DFT results

r2SCAN+rVV10 run on BeCN2 (P63cm) finished: magnetic moment = 0.0 Bohr magnetons per atom